{"compound": "monoclinic HfO2", "system": "Sn_Hf-La_Hf", "method": "r²SCAN", "metastable charge-state transition level (−/2−) referenced to the VBM [eV]": 4.30, "metastable charge-state transition level (2−/3−) referenced to the VBM [eV]": 3.65}
{"compound": "rutile GeO2", "space_group": "P42/mnm", "system": "N on O's site next to interstitial H", "method": "PBE0", "metastable charge-state transition level (2+/+) referenced to the VBM [eV]": 0.53}
{"compound": "monoclinic ordered Hf0.5Zr0.5O2", "space_group": "Pc, #7", "system": "W_Hf-Mg_Hf, an ordered alloy", "method": "r²SCAN", "remark": "some electrons of Mg_Hf–W_Hf(-5) may be the host's own; Mg_Hf–W_Hf(-5) may not be converged", "metastable charge-state transition level (4−/5−) referenced to the VBM [eV]": 4.37}
{"compound": "monoclinic Ga2O3", "system": "N_O-C_O", "method": "HSE06", "metastable charge-state transition level (3+/2+) referenced to the VBM [eV]": 2.41, "metastable charge-state transition level (3+/2+) under the CBM [eV]": 1.77, "metastable charge-state transition level (2+/+) referenced to the VBM [eV]": 2.42, "metastable charge-state transition level (2+/+) under the CBM [eV]": 1.77, "metastable charge-state transition level (+/0) referenced to the VBM [eV]": 2.86, "metastable charge-state transition level (+/0) under the CBM [eV]": 1.32}